DFT results

a Si vacancy near the interface of SiO2 on the polar faces of 4H-SiC (model 4), 1.3 Å into the 4H-SiC from interface 2, the C face, (000-1), of 4H-SiC against SiO2, at a site bonded to 4 C by HSE06 (remark: one site in one model; the defect moves or rebonds away from this site) → net spin polarization N↑ − N↓ in charge state -1 1 μB, shortest C···C separation across the vacancy, charge state -1 1.57 Å, Hirshfeld spin population of the most spin-polarized atom, C, charge state -1 0.49 μB
SiO$_{2}$ on a Si(001) substrate (model #3), Si dangling bond (backed by three Si, a centre of the Pb family) with added Br near the interface, 0.9 Å on the silicon side of interface no. 1 by HSE06 (remark: one site in one model) → net spin polarization N↑ − N↓ in charge state 0 0.00 μB, nearest-neighbour distance of the Br atom (Br–Si), q = 0 2.232 Å, atomic charge of Br in the intrinsic atomic orbital basis, charge state 0 -0.19 e
an O vacancy with 2 N in place of 2 O beside it near the interface of amorphous HfO2 on amorphous SiO2, 1.2 Å into the amorphous HfO2 from interface 1 by HSE06 (remark: one site in one model; involves a charge at which two N have bonded as N2 or its anion; the defect moves or rebonds away from this site) → net spin polarization N↑ − N↓ in charge state +3 1 μB, Hirshfeld spin population of the most spin-polarized atom, N, charge state +3 0.50 μB